RbK3Pd2C4 in Pm by r²SCAN+rVV10 -> mass per unit volume 3.21 g/cc, energy above the convex hull of competing phases 7 meV atom⁻¹, atomisation energy per atom 4.36 eV atom⁻¹